When an O atom (bonded to H and O, and to Ti of the surface) of intact adsorbed H2O2 on hydroxylated anatase TiO$_2$(001) surface (4.7 terminal OH/nm²) (0.78 nm⁻² coverage) is calculated with HSE06 ΔSCF on r²SCAN+rVV10 geometries (remark: not checked against measurements; the real surface's full reconstruction is left out; less sure, as electrons probably drifted into a level that the hole pulls down), the core-level O 1s binding-energy shift (relative to O bonded to H and O in gaseous H2O2) is -0.51 eV.
We ran r²SCAN ΔSCF on the V$_{O}$–Hf$_{Zr}$ pair in monoclinic ZrO$_2$ (charge 0, on the O site with 4 Zr at 2.15 to 2.27 Å, atom: O with 1 Hf at 2.11 Å and 3 Zr at 2.15 to 2.32 Å, 2.1 Å from the defect) (remark: such values missed their lab check) and found that its core-level O 1s binding-energy shift (relative to the same site in the perfect crystal) is 0.02 eV, its core-level O 1s binding-energy shift (relative to the mean over O's sites in the perfect crystal) is 0.24 eV, its initial-state part of the O 1s shift (relative to the same site in the perfect crystal) is 0.07 eV and its final-state (screening) part of the O 1s shift (relative to the same site in the perfect crystal) is -0.05 eV.
We ran HSE06 ΔSCF on r²SCAN+rVV10 geometries on an O atom (in C4H9O; bonded to C, and to Hf of the surface) of reacted tBuOH (split into C4H9O (on Hf) and H (on O)) on bare monoclinic HfO2(-111) (coverage 0.76 per nm²) (remark: not checked against measurements; other products may be lower) and found that its core-level O 1s binding-energy shift (relative to O bonded to H and C in gaseous tBuOH) is -2.74 eV.
We ran r²SCAN ΔSCF on an O atom (neighbours In at 2.12 Å (which has 5 O), In at 2.13 Å (5 O), In at 2.42 Å (5 O), In at 2.49 Å (6 O); 2.44 Å from the defect) at an O vacancy (charge +2; the missing O was bonded to 4 In; nearest metals In at 2.4 Å, In at 2.4 Å, In at 2.7 Å, In at 2.9 Å and Zn at 3.6 Å) in amorphous In-Zn oxide (In:Zn = 2:1) (remark: not checked against measurements; a learned potential made the glass; without the cell's charged background, about 0.2 eV higher per unit of positive charge) and found that its core-level O 1s binding-energy shift (relative to its element's mean in the defect-free film) is 0.05 eV.